First-principles data

Calculations on Ca₂Au₂Pb in P4/mbm (r2SCAN structure) with LAK yield a ballistic-limit conductance per cross-sectional area, current crossing the (001) plane of 0.484 ×10¹⁵ S/m², a ballistic-limit conductance per cross-sectional area, current crossing the (100) plane of 0.380 ×10¹⁵ S/m², a ballistic-limit conductance per cross-sectional area, current crossing the (110) plane of 0.373 ×10¹⁵ S/m², a ballistic-limit conductance per cross-sectional area, current crossing the (101) plane of 0.514 ×10¹⁵ S/m² and a ballistic-limit conductance per cross-sectional area, current crossing the (111) plane of 0.517 ×10¹⁵ S/m².
With r²SCAN, we obtain for HfAs₂ in Pnma (r2SCAN structure, axes b < a < c) a ballistic-limit conductance per cross-sectional area, current crossing the (111) plane of 0.0781 ×10¹⁵ S/m².
With r²SCAN, we obtain for NaCl-type SnP (r2SCAN structure) a ballistic-limit conductance per cross-sectional area, current crossing the (001) plane of 0.727 ×10¹⁵ S/m², a ballistic-limit conductance per cross-sectional area, current crossing the (110) plane of 0.831 ×10¹⁵ S/m² and a ballistic-limit conductance per cross-sectional area, current crossing the (111) plane of 0.875 ×10¹⁵ S/m².
Calculations on AlB2-type YB2 in P6/mmm (r2SCAN structure) with HSE06 yield a ballistic-limit conductance per cross-sectional area, current crossing the (0001) plane of 0.521 ×10¹⁵ S/m², a ballistic-limit conductance per cross-sectional area, current crossing the (101̄0) plane of 0.601 ×10¹⁵ S/m², a ballistic-limit conductance per cross-sectional area, current crossing the (112̄0) plane of 0.596 ×10¹⁵ S/m² and a ballistic-limit conductance per cross-sectional area, current crossing the (101̄1) plane of 0.575 ×10¹⁵ S/m².
Calculations on LiPdGa₂ in Fm3̄m (r2SCAN structure) with r2SCAN with spin–orbit coupling yield a ballistic-limit conductance per cross-sectional area, current crossing the (001) plane of 0.633 ×10¹⁵ S/m², a ballistic-limit conductance per cross-sectional area, current crossing the (110) plane of 0.644 ×10¹⁵ S/m² and a ballistic-limit conductance per cross-sectional area, current crossing the (111) plane of 0.672 ×10¹⁵ S/m².
With LAK, we obtain for LaNi in Cmcm (r2SCAN structure, axes a < c < b) a ballistic-limit conductance per cross-sectional area, current crossing the (001) plane of 0.756 ×10¹⁵ S/m², a ballistic-limit conductance per cross-sectional area, current crossing the (100) plane of 0.620 ×10¹⁵ S/m², a ballistic-limit conductance per cross-sectional area, current crossing the (010) plane of 0.442 ×10¹⁵ S/m², a ballistic-limit conductance per cross-sectional area, current crossing the (110) plane of 0.608 ×10¹⁵ S/m², a ballistic-limit conductance per cross-sectional area, current crossing the (101) plane of 0.719 ×10¹⁵ S/m² and a ballistic-limit conductance per cross-sectional area, current crossing the (011) plane of 0.719 ×10¹⁵ S/m².
With r²SCAN, we obtain for NaTl in Fd-3m (r2SCAN structure) (remark: the lattice has imaginary phonons at 295 K in one or more functionals) a ballistic-limit conductance per cross-sectional area, current crossing the (001) plane of 0.264 ×10¹⁵ S/m², a ballistic-limit conductance per cross-sectional area, current crossing the (110) plane of 0.253 ×10¹⁵ S/m² and a ballistic-limit conductance per cross-sectional area, current crossing the (111) plane of 0.257 ×10¹⁵ S/m².
With r²SCAN, we obtain for LiIrAl2 in Fm-3m (remark: not checked against measurements) a ballistic-limit conductance per cross-sectional area, current crossing the (001) plane of 0.892 ×10¹⁵ S/m², a ballistic-limit conductance per cross-sectional area, current crossing the (110) plane of 0.883 ×10¹⁵ S/m², a ballistic-limit conductance per cross-sectional area, current crossing the (111) plane of 0.872 ×10¹⁵ S/m² and a mean ballistic G/A, averaged over all planes of 0.887 ×10¹⁵ S/m².
With LAK, we obtain for YPd₃S₄ in Pm3̄n (r2SCAN structure) a ballistic-limit conductance per cross-sectional area, current crossing the (001) plane of 0.233 ×10¹⁵ S/m², a ballistic-limit conductance per cross-sectional area, current crossing the (110) plane of 0.259 ×10¹⁵ S/m² and a ballistic-limit conductance per cross-sectional area, current crossing the (111) plane of 0.275 ×10¹⁵ S/m².
With LAK, we obtain for YPdZn in P6̄2m (r2SCAN structure) a ballistic-limit conductance per cross-sectional area, current crossing the (0001) plane of 0.647 ×10¹⁵ S/m², a ballistic-limit conductance per cross-sectional area, current crossing the (101̄0) plane of 0.382 ×10¹⁵ S/m², a ballistic-limit conductance per cross-sectional area, current crossing the (112̄0) plane of 0.375 ×10¹⁵ S/m² and a ballistic-limit conductance per cross-sectional area, current crossing the (101̄1) plane of 0.626 ×10¹⁵ S/m².
Calculations on Ca₂Ni₃Ge₂ in Pmma (r2SCAN structure, axes b < c < a) with HSE06 yield a ballistic-limit conductance per cross-sectional area, current crossing the (001) plane of 0.127 ×10¹⁵ S/m², a ballistic-limit conductance per cross-sectional area, current crossing the (100) plane of 0.365 ×10¹⁵ S/m², a ballistic-limit conductance per cross-sectional area, current crossing the (010) plane of 0.478 ×10¹⁵ S/m², a ballistic-limit conductance per cross-sectional area, current crossing the (110) plane of 0.469 ×10¹⁵ S/m², a ballistic-limit conductance per cross-sectional area, current crossing the (101) plane of 0.270 ×10¹⁵ S/m² and a ballistic-limit conductance per cross-sectional area, current crossing the (011) plane of 0.424 ×10¹⁵ S/m².
Calculations on ZrAu₄ in Pnma (r2SCAN structure, axes b < a < c) with r2SCAN with spin–orbit coupling yield a ballistic-limit conductance per cross-sectional area, current crossing the (001) plane of 0.256 ×10¹⁵ S/m², a ballistic-limit conductance per cross-sectional area, current crossing the (100) plane of 0.308 ×10¹⁵ S/m², a ballistic-limit conductance per cross-sectional area, current crossing the (010) plane of 0.418 ×10¹⁵ S/m², a ballistic-limit conductance per cross-sectional area, current crossing the (110) plane of 0.381 ×10¹⁵ S/m², a ballistic-limit conductance per cross-sectional area, current crossing the (101) plane of 0.303 ×10¹⁵ S/m² and a ballistic-limit conductance per cross-sectional area, current crossing the (011) plane of 0.403 ×10¹⁵ S/m².
With LAK, we obtain for YCuSb₂ in P4/nmm (r2SCAN structure) a ballistic-limit conductance per cross-sectional area, current crossing the (001) plane of 0.185 ×10¹⁵ S/m², a ballistic-limit conductance per cross-sectional area, current crossing the (100) plane of 0.492 ×10¹⁵ S/m², a ballistic-limit conductance per cross-sectional area, current crossing the (110) plane of 0.434 ×10¹⁵ S/m², a ballistic-limit conductance per cross-sectional area, current crossing the (101) plane of 0.460 ×10¹⁵ S/m² and a ballistic-limit conductance per cross-sectional area, current crossing the (111) plane of 0.420 ×10¹⁵ S/m².
Calculations on CaNiGa2 in Cmcm (r2SCAN structure, axes a < c < b) with r2SCAN with spin–orbit coupling yield a ballistic-limit conductance per cross-sectional area, current crossing the (001) plane of 0.673 ×10¹⁵ S/m², a ballistic-limit conductance per cross-sectional area, current crossing the (100) plane of 0.610 ×10¹⁵ S/m², a ballistic-limit conductance per cross-sectional area, current crossing the (010) plane of 0.416 ×10¹⁵ S/m², a ballistic-limit conductance per cross-sectional area, current crossing the (110) plane of 0.596 ×10¹⁵ S/m², a ballistic-limit conductance per cross-sectional area, current crossing the (101) plane of 0.626 ×10¹⁵ S/m² and a ballistic-limit conductance per cross-sectional area, current crossing the (011) plane of 0.629 ×10¹⁵ S/m².
Calculations on epsilon1-Cu3Ge in Pmmn (r2SCAN structure, axes a < c < b) with r2SCAN with spin–orbit coupling yield a ballistic-limit conductance per cross-sectional area, current crossing the (001) plane of 0.703 ×10¹⁵ S/m², a ballistic-limit conductance per cross-sectional area, current crossing the (100) plane of 0.808 ×10¹⁵ S/m², a ballistic-limit conductance per cross-sectional area, current crossing the (010) plane of 0.805 ×10¹⁵ S/m², a ballistic-limit conductance per cross-sectional area, current crossing the (110) plane of 0.835 ×10¹⁵ S/m², a ballistic-limit conductance per cross-sectional area, current crossing the (101) plane of 0.795 ×10¹⁵ S/m² and a ballistic-limit conductance per cross-sectional area, current crossing the (011) plane of 0.746 ×10¹⁵ S/m².
Calculations on Ti₂Pd₃ in Cmcm (r2SCAN structure, axes c < b < a) with GGA-PBEsol yield a ballistic-limit conductance per cross-sectional area, current crossing the (111) plane of 0.485 ×10¹⁵ S/m².
With GGA-PBEsol, we obtain for MgCu₂ in Fd3̄m (r2SCAN structure) a ballistic-limit conductance per cross-sectional area, current crossing the (001) plane of 0.903 ×10¹⁵ S/m², a ballistic-limit conductance per cross-sectional area, current crossing the (110) plane of 0.941 ×10¹⁵ S/m² and a ballistic-limit conductance per cross-sectional area, current crossing the (111) plane of 0.887 ×10¹⁵ S/m².
With r2SCAN with spin–orbit coupling, we obtain for Hf3Nb2Ga3 in P63/mcm (r2SCAN structure) a ballistic-limit conductance per cross-sectional area, current crossing the (0001) plane of 0.252 ×10¹⁵ S/m², a ballistic-limit conductance per cross-sectional area, current crossing the (101̄0) plane of 0.206 ×10¹⁵ S/m², a ballistic-limit conductance per cross-sectional area, current crossing the (112̄0) plane of 0.210 ×10¹⁵ S/m² and a ballistic-limit conductance per cross-sectional area, current crossing the (101̄1) plane of 0.255 ×10¹⁵ S/m².
Calculations on ε-NiIn in P6/mmm with r2SCAN with spin–orbit coupling (remark: not checked against measurements) yield a ballistic-limit conductance per cross-sectional area, current crossing the (0001) plane of 0.913 ×10¹⁵ S/m², a ballistic-limit conductance per cross-sectional area, current crossing the (101̄0) plane of 0.320 ×10¹⁵ S/m², a ballistic-limit conductance per cross-sectional area, current crossing the (112̄0) plane of 0.323 ×10¹⁵ S/m², a ballistic-limit conductance per cross-sectional area, current crossing the (101̄1) plane of 0.707 ×10¹⁵ S/m² and a mean ballistic G/A, averaged over all planes of 0.561 ×10¹⁵ S/m².
Calculations on NiAs-type IrSb (r2SCAN structure) with r²SCAN (remark: the lattice has imaginary phonons at 295 K in one or more functionals) yield a ballistic-limit conductance per cross-sectional area, current crossing the (0001) plane of 0.807 ×10¹⁵ S/m², a ballistic-limit conductance per cross-sectional area, current crossing the (101̄0) plane of 0.788 ×10¹⁵ S/m², a ballistic-limit conductance per cross-sectional area, current crossing the (112̄0) plane of 0.762 ×10¹⁵ S/m² and a ballistic-limit conductance per cross-sectional area, current crossing the (101̄1) plane of 0.764 ×10¹⁵ S/m².
With r²SCAN, we obtain for Na₃Pt₄Ge₄ in I4̄3m (r2SCAN structure) a ballistic-limit conductance per cross-sectional area, current crossing the (001) plane of 0.299 ×10¹⁵ S/m², a ballistic-limit conductance per cross-sectional area, current crossing the (110) plane of 0.301 ×10¹⁵ S/m² and a ballistic-limit conductance per cross-sectional area, current crossing the (111) plane of 0.313 ×10¹⁵ S/m².
With GGA-PBEsol, we obtain for TiAs2 in Pnnm (r2SCAN structure, axes c < a < b) a ballistic-limit conductance per cross-sectional area, current crossing the (001) plane of 0.130 ×10¹⁵ S/m², a ballistic-limit conductance per cross-sectional area, current crossing the (100) plane of 0.0875 ×10¹⁵ S/m², a ballistic-limit conductance per cross-sectional area, current crossing the (010) plane of 0.166 ×10¹⁵ S/m², a ballistic-limit conductance per cross-sectional area, current crossing the (110) plane of 0.118 ×10¹⁵ S/m², a ballistic-limit conductance per cross-sectional area, current crossing the (101) plane of 0.129 ×10¹⁵ S/m² and a ballistic-limit conductance per cross-sectional area, current crossing the (011) plane of 0.134 ×10¹⁵ S/m².
Calculations on Hf₃Ir₅B₂ in P4/mbm (r2SCAN structure) with GGA-PBEsol yield a ballistic-limit conductance per cross-sectional area, current crossing the (001) plane of 0.943 ×10¹⁵ S/m², a ballistic-limit conductance per cross-sectional area, current crossing the (100) plane of 0.0943 ×10¹⁵ S/m², a ballistic-limit conductance per cross-sectional area, current crossing the (110) plane of 0.0934 ×10¹⁵ S/m², a ballistic-limit conductance per cross-sectional area, current crossing the (101) plane of 0.887 ×10¹⁵ S/m² and a ballistic-limit conductance per cross-sectional area, current crossing the (111) plane of 0.839 ×10¹⁵ S/m².
Calculations on La₂Zn₁₇ in R3̄m (r2SCAN structure) with r²SCAN yield a ballistic-limit conductance per cross-sectional area, current crossing the (0001) plane of 0.350 ×10¹⁵ S/m², a ballistic-limit conductance per cross-sectional area, current crossing the (101̄0) plane of 0.343 ×10¹⁵ S/m², a ballistic-limit conductance per cross-sectional area, current crossing the (112̄0) plane of 0.338 ×10¹⁵ S/m² and a ballistic-limit conductance per cross-sectional area, current crossing the (101̄1) plane of 0.346 ×10¹⁵ S/m².